binary-encounter-Bethe (BEB) theory on Hartree-Fock orbitals with an ωB97M-V threshold predicts that gaseous OsMe (name: methylosmium) (remark: not checked against measurements; Hartree-Fock's electronic state may differ from DFT's) has a peak total electron-impact ionization cross section of 9.43 Å² and an electron energy at the peak of the ionization cross section of 66 eV. r2SCAN meta-GGA gives polar o-ZrO₂ with 6.25% of the cations replaced by Ce (coherently strained (111) film, -2% biaxial, disorder represented by one Zr₃₀Ce₂O₆₄ quasirandom cell, single ferroelectric domain, 1-axis long, 3-axis parallel to the fluorite-referenced polarization) (remark: not checked against measurements) an elastic constant C11 of 389 GPa, an elastic constant C22 of 395 GPa, an elastic constant C33 of 382 GPa, an elastic constant C23 of 137 GPa, an elastic constant C13 of 128 GPa and an elastic constant C12 of 162 GPa. RPBE on r²SCAN+rVV10 geometries gives a Pca2_1 ZrO₂(001) ferroelectric capacitor with Ni-terminated NiSi₂(001) electrodes under short-circuit boundary conditions (film thickness 8 cation planes, fluorite-structured NiSi₂ strained in-plane to match the film, atomically sharp interfaces, single-domain state, P measured from cubic fluorite) (remark: the same calculation in HSE06 missed its lab check; the electrode is strained by up to 5.8%) an electron barrier (interface that the polarization points away from) of 2.12 eV, an electron barrier (interface that the polarization points toward) of 2.26 eV, a hole barrier (interface that the polarization points away from) of 1.80 eV and a hole barrier (interface that the polarization points toward) of 1.66 eV. rev-vdW-DF2//r²SCAN+rVV10 predicts that an inhibitor layer of pivalic acid (bound by tBuCOOH + OH* → C5H9O2* + H2O) on OH-terminated amorphous Al₂O₃ (7.2 OH nm⁻²) (1.11 nm² supercell) (remark: r2SCAN+rVV10 missed its lab check on layers' densities and losses; one patch of a glass that a learned potential made; the slab has a lower form) has a saturation coverage (until sites run out or further molecules gain over 1.0 eV less than the first) of 3.6 molecules per nm². r2SCAN meta-GGA gives an O atom (bonded to 3 In, 1 Ga and 1 Zn; to 3 In and 1 Ga without the defect; 3.95 Å from the defect) at interstitial H (charge -1; as H on metal; nearest metals In at 1.9 Å, In at 2.0 Å, Zn at 3.3 Å, Zn at 3.3 Å and Ga at 3.3 Å) in a-InGaZnO₄ (remark: not checked against measurements; a learned potential made the glass; usually not the lowest form at this charge; without the cell's charged background, about 0.2 eV higher per unit of positive charge; with the core hole its sign may differ) an initial-state O 1s binding-energy shift (relative to its element's mean in the defect-free film) of -0.35 eV and an initial-state O 1s binding-energy shift (relative to the same atom without the defect) of -0.14 eV. HSE06 (partly with r²SCAN force constants) + T-matrix and Boltzmann transport gives gallium substituting for indium (Ga_In) in bixbyite diindium trioxide in Ia3̄, cubic (In(S₆) site, q = +2, without phonon-carrier scattering, n_def = 1e20 cm⁻³) (remark: the same calculation in r2SCAN missed its lab check on dopants that give free carriers; the defect's scattering is probably a little low; rough, as an atom is too loosely held to be harmonic) a reduction of the lattice thermal conductivity at 300 K of 28 % and an added thermal resistivity at 300 K of 31 m K/kW. r²SCAN+rVV10 predicts that pseudomorphic Ru on bare MgO(100) has a biaxial misfit strain (positive if stretched) (against bcc (100) at the same volume per atom) of -0.9 %. r²SCAN+rVV10 gives a C atom (in C4H10Al; bonded to 3 H and C; one of 2 alike) of the adsorbed product of the step N-H* + AlEt3 → N-AlEt2* + C2H6 on (NH₂ + H)/AlN(101̄0) (one Al-NH₂ bond per top Al, one N-H bond per top N) (surface concentration Γ = 1.08 nm⁻²) (remark: the product may have lower forms) a bond length C-H of 1.09 Å, a bond length C-C of 1.54 Å and a height above the adsorbate-free surface's top heavy atom of 2.6 Å. transition-state theory on HSE06-D3(BJ)//r²SCAN+rVV10 predicts that MoO2Cl2 adsorbed on a full inhibitor layer of 1,3-dimethylimidazol-2-ylidene (bound by IMe + H* → C5H9N2*; 0.7 per nm²) on amorphous SiO2 with 4.1 OH per nm² (1.45 nm² cell, gas at 10 Pa) (remark: not checked against measurements; one patch of a glass that a learned potential made; the slab has a lower form; with estimated vibrations) has a log10 of the equilibrium fractional coverage by the intact molecule, ignoring reactions (400 °C) of -1.8. r²SCAN+rVV10//rev-vdW-DF2 predicts that the reaction MoF4* → MoF3* + F* on Si-terminated hexagonal MoSi2(10-11) (remark: this method puts whole depositions too far uphill; the surface itself rearranges; a bond is so stretched that an adsorbate may be little more than its pieces) has a reaction energy (each species adsorbed separately) of -1.18 eV. r²SCAN+rVV10 gives a free-standing (010) film of 6 cation layers cut from polar orthorhombic (Pca21) Hf0.5Zr0.5O2 (polar axis c, Hf and Zr in alternate planes, with 1 × (3 O replaced by 2 N) on each face per 27 Å² cell) (remark: not checked against measurements; the k-mesh can miss a band edge) an ionisation energy (face with the higher vacuum level) of 6.53 eV, an ionisation energy (face with the lower vacuum level) of 5.15 eV, an electron affinity (face with the higher vacuum level) of 4.08 eV, an electron affinity (face with the lower vacuum level) of 2.70 eV and a calculated band gap (counting any surface states) of 2.5 eV. HSE06 hybrid DFT predicts that chromium substituting for tin (Cr_Sn) in α-tin(II) oxide in P4/nmm, tetragonal (using elemental reference phases for the atomic chemical potentials) (remark: an unsure finite-size correction; a hybrid suits this metal reservoir poorly; not checked against measurements) has a formation energy with Fermi level in mid gap of -1.16 eV, a most stable charge with Fermi level in mid gap of 0.00 e and a formation energy with Fermi level at valence band top (charge 0) of -1.16 eV. HSE06 hybrid DFT predicts that a nitrogen–gallium divacancy (V_N–V_Ga) in wurtzite gallium mononitride (charge -1, spin 1/2, about C1 symmetry, nucleus: N with 4 Ga at 1.94 to 1.96 Å, 2.97 Å from the atom with the most spin) has an isotropic ¹⁴N hyperfine coupling a of 4.46 MHz, an axial ¹⁴N hyperfine coupling b (A∥ = a + 2b) of 2.03 MHz, a quadrupole coupling eQVzz/h of ¹⁴N of 0.05 MHz, a net spin on the atom (in its Voronoi cell) of 0.035 electrons, a net s spin on the atom (in its PAW sphere) of 0.002 electrons and a net p spin on the atom (in its PAW sphere) of 0.026 electrons. harmonic transition-state theory on RPBE//rev-vdW-DF2 predicts that HCHO(ads) → CH₂(ads) + O(ads) on Ir(111) at a F precoverage of 13.6 nm⁻² (surface cell area 1.03 nm²) (remark: the barrier may be too high, as the path starts above the reactants' lowest state; any barrier to entering the layer is left out) has a log10 of the reaction probability per collision from the gas (300 °C, if the layer doesn't block it) of -13.3. r2SCAN meta-GGA gives Al (fcc) sigma-3 (111)[11̄0] symmetric tilt grain boundary containing Si (A = 0.83 nm² per solute) (remark: not checked against measurements) a free-surface segregation energy from a substitutional site in bulk Al (negative if bound) (solute at its most stable site on either fracture surface) of -0.14 eV. r2SCAN meta-GGA predicts that an aluminum vacancy (V_Al) in cubic PdAl in P2₁3, cubic has a relaxation volume (128-site supercell) of -4.2 Å³. harmonic transition-state theory on optB88-vdW//rev-vdW-DF2 gives the reaction C2* → 2 C* on Si-terminated C54-TiSi2(111) (remark: the same calculation in rev-vdW-DF2 missed its lab check on barriers; the surface itself rearranges) a log10 of the backward rate constant in s⁻¹ (300 °C, per site at unit coverages) of -0.4. RPBE//r²SCAN+rVV10 gives the reaction BuCCH → C6H10* (in which its C bonds to the surface's N; BuCCH = 1-hexyne) on bare TiN(100) (1.16 nm² cell) (remark: r2SCAN+rVV10 missed its lab check on barriers) an activation barrier (from the adsorbed state) of 0.85 eV and a transition-state energy (relative to the separated reactants) of 1.13 eV. r²SCAN on HSE06 geometries predicts that the hydrogen–carbon complex (Hᵢ–C_N) in sinoite (disilicon dinitride oxide) (charge -1, spin 1/2, about C1 symmetry, nucleus: N with 3 Si at 1.68 to 1.74 Å, 2.27 Å from the atom with the most spin) (remark: this charge is never the stable one) has a quadrupole coupling eQVzz/h of ¹⁴N of -1.77 MHz and a net spin on the atom (in its Voronoi cell) of 0.031 electrons. r2SCAN meta-GGA gives a Ga atom (neighbours O at 1.87, 1.91, 1.93 and 2.31 Å; H at 1.56 Å; nearest metal Ga at 2.97 Å; 1.56 Å from the defect) at interstitial H (charge -1; as H on metal; nearest metals Ga at 1.6 Å, In at 2.5 Å, In at 2.7 Å, Ga at 3.2 Å and Ga at 3.3 Å) in amorphous oxide with a metal composition of In:Ga:Zn = 3:2:1 (remark: such values missed their lab check; a learned potential made the glass; usually not the lowest form at this charge; includes a lasting rearrangement of the glass) a quadrupole coupling C_Q of ⁷¹Ga of -20.7 MHz and a field-gradient asymmetry η of 0.83. LAK gives tetragonal LuB₂C₂ in P4/mbm, tetragonal (relaxed using the r2SCAN functional) a product ρλ of resistivity and mean free path (constant mean free path, along a) of 15.6 ×10⁻¹⁶ Ω m², a product ρλ of resistivity and mean free path (constant mean free path, along c) of 14.4 ×10⁻¹⁶ Ω m² and a product ρλ of resistivity and mean free path (constant mean free path, from the conductivity's mean over directions) of 15.2 ×10⁻¹⁶ Ω m². DLPNO-CCSD(T)/CBS//B3LYP-D4 plus ωB97M-V/SMD solvation predicts that Si-Si bond oxidation by H₂O₂ in water (silicon cluster model SiH₂(OH)-SiH₂OH) (reactants plus 3 explicit H2O, etchant conc. 1 M, multistep oxidative route) (remark: this method missed its lab check) has a Gibbs energy of the reactant complex relative to the separated reactants (25 °C) of 22.8 kJ/mol, a Gibbs energy of the first intermediate relative to the separated reactants (adduct, 25 °C) of 96.8 kJ/mol, a Gibbs energy of the second intermediate relative to the separated reactants (adduct, 25 °C) of 39.5 kJ/mol, a Gibbs energy of the third transition state relative to the separated reactants (2 Si-O bonds form, Si-Si breaks, O-O breaks and 2 H transfers, 25 °C) of 82.6 kJ/mol and a Gibbs energy of the product complex relative to the separated reactants (25 °C) of -567.7 kJ/mol. optB88-vdW//rev-vdW-DF2 gives the reaction CH3C(O)NCH* + O* → CH3C(O)NC* + OH* on Ru(10-15) (remark: the same calculation in rev-vdW-DF2 missed its lab check) an activation barrier from the separately adsorbed reactants of 1.42 eV. r²SCAN+rVV10 predicts that Si_1 on Cu(111) has a distance to the nearest Cu atom (at its lowest site) of 2.28 Å, a height above the clean surface's outermost atom (at its lowest site) of 1.72 Å, a Bader charge (at its lowest site) of 0.31 e, a magnitude of its Hirshfeld spin moment (at its lowest site) of 0.00 μB and an energy in the hcp hollow less that in the fcc hollow of 0.046 eV. transition-state theory on ωB97M-V//PBE0-D3(BJ) predicts that the gas-phase reaction Ge2H6 + H2O → GeH3(OH) + GeH4 (remark: not checked against measurements; the barrier from the reactants' complex may be much higher) has a log10 of the rate per molecule in s⁻¹ under 100 Pa of the co-reactant (200 °C) of -17.5, a log10 of the rate per molecule in s⁻¹ under 100 Pa of the co-reactant (300 °C) of -13.8 and a log10 of the rate per molecule in s⁻¹ under 100 Pa of the co-reactant (400 °C) of -11.2. ωB97X-D3(BJ) predicts that gaseous IF7⁺ (doublet, in loosely held pieces, cation of: iodine heptafluoride) has a Hirshfeld charge on the I atom of 1.17 e, a least positive Hirshfeld charge on one F atom of -0.03 e, a most positive Hirshfeld charge on one F atom of 0.02 e, a Hirshfeld spin population on the I atom of 0.00, a lowest Hirshfeld spin population on one F atom of 0.00 and a highest Hirshfeld spin population on one F atom of 1. ωB97M-V//r²SCAN+rVV10 predicts that the reaction [C4H12NSi]* + Ru(EtCp)2 → EtCp* + [C4H12NSi]Ru(EtCp)* (Ru(EtCp)2 = bis(ethylcyclopentadienyl)ruthenium) at a full inhibitor layer of bis(dimethylamino)dimethylsilane (bound by SiMe2(NMe2)2 + H* → SiC4H12N* + C2H7N; 2.3 per nm²) on hydroxylated m-ZrO₂(1̄11), bridging OH coverage 4.5 nm⁻² (1.33 nm² supercell) (remark: not checked against measurements; from a constrained structure, not a true saddle; the reference layer relaxed to a lower form) has a transition-state energy (relative to the separated reactants) of 5.13 eV and an activation barrier (from the adsorbed state) of 5.80 eV. ωB97M-V//ωB97X-D3(BJ) predicts that the gas-phase dissociation Ir(SiH3)(CO)3⁺ → Ir(SiH3)(CO)2⁺ + CO (remark: not checked against measurements) has a dissociation energy at 0 K of 1.29 eV. RPBE gives a 5-atom W cluster on Ag(111) (unreacted with the surface) (remark: the same calculation in r2SCAN+rVV10 missed its lab check; rests on an intact structure that is metastable against reacting with the surface) an energy of the heaped or upright form less the flat-lying form of -1.72 eV. HSE06 hybrid DFT gives an N dangling bond (backed by two Si) with S in place of the N near the interface of Si3N4 on Si(001) (0.6 Å into the amorphous Si3N4 from interface 2) (remark: one site in one model; shallow levels aren't counted) a stable charge across the gap of Si of 0.00 e. rev-vdW-DF2//r²SCAN+rVV10 gives the reaction Hf(NEtMe)4 → C12H31HfN4* + H* (by C-H scission; Hf(NEtMe)4 = tetrakis(ethylmethylamido)hafnium) on bare platinum(111) (1.07 nm² supercell) (remark: not checked against measurements; its electronic state is in doubt) a reaction energy (from the separated reactants to the adsorbed products, with the surface annealed) of -3.37 eV. r²SCAN+rVV10 gives a cluster of 4 Mo atoms on graphene (most stable structure located, not reacted with the substrate) (remark: this method missed its lab check; the program warned about an electronic state) an energy to detach one atom as an isolated adatom of 3.59 eV.